We ran DFT (PBEsol) on the band of the Si-O stretch of O bonded to Ru and Si (the higher in wavenumber of 2 such; one mode per cell) at the reacting site after the step O-H* + O-Ru(EtCp)* → (O)2Ru* + EtCpH (earlier: Ru(EtCp)(dmpd) binds at O-H and loses dmpd as Hdmpd; dmpd = 2,4-dimethylpentadienyl) on amorphous SiO2 with a surface OH density of 4.1 nm⁻² (simulation cell of 1.5 nm²) (remark: one small patch, and a learned potential made the glass; the product may have lower forms) and found that its ⟨d⟩ of the stretching bonds is 1.613 Å.